First-principles data

Q: What does DFT (r2SCAN) give for Cr₂MnNi₉ in P4/mmm, tetragonal?
A: The formation energy is -0.04 eV per atom.

Q: What does DFT (r2SCAN) give for CaGaLa₂ in Cmcm, orthorhombic?
A: The formation energy is -0.29 eV per atom.

Q: What does DFT (r2SCAN) give for AlCu₂Y₂ in Immm, orthorhombic?
A: The formation energy is -0.38 eV per atom.

Q: What does DFT (r2SCAN) give for Sr2Pd5Cu2Sb in P4/mbm?
A: The formation energy is -0.53 eV per atom.

Q: What does r2SCAN+rVV10 give for ordered Rb₀.₅K₁.₅NpTe₃ in C2/m, monoclinic?
A: The formation energy is -1.23 eV per atom.

Q: What does DFT (r2SCAN) give for Ca₂Cs₃O₆Pu in C2/m, monoclinic?
A: The formation energy is -2.54 eV per atom.

Q: What does DFT (r2SCAN) give for Au₄In₅Sr₂ in Immm, orthorhombic?
A: The formation energy is -0.49 eV per atom.

Task: estimate the r2SCAN+rVV10 result for Br₆CeTl in R3̄, rhombohedral.
Answer: formation energy -1.29 eV per atom

Task: estimate the DFT (r2SCAN) result for BaP₃Pd₅ in Cmcm, orthorhombic.
Answer: formation energy -0.74 eV per atom

Q: What does r2SCAN+rVV10 give for Ce₃CrRb₄S₈ in R3̄m, rhombohedral?
A: The formation energy is -1.83 eV per atom.

Task: estimate the DFT (r2SCAN) result for AlLi₄O₆Tc in C2, monoclinic.
Answer: formation energy -2.30 eV per atom

Q: What does r2SCAN+rVV10 give for ordered Hg₀.₇₅Zn₀.₂₅Te in I4̄2m, tetragonal?
A: The formation energy is -0.25 eV per atom.

Task: estimate the r2SCAN+U result for Ba₂CrCu₂F₁₂ in P1̄, triclinic.
Answer: formation energy -3.00 eV per atom

Task: estimate the DFT (r2SCAN) result for B₂CdO₆Zn₂ in P1, triclinic.
Answer: formation energy -2.01 eV per atom

Task: estimate the r2SCAN+rVV10 result for C₆H₅IN₂O₂ in P1̄, triclinic.
Answer: formation energy -0.06 eV per atom

Task: estimate the DFT (r2SCAN) result for Ga₄IrPdSr₂ in Amm2, orthorhombic.
Answer: formation energy -0.64 eV per atom